Calculated properties

GaYN2 in No. 115, 5 GPa by optB88-vdW -> mean atomic volume 14.5 Å3/atom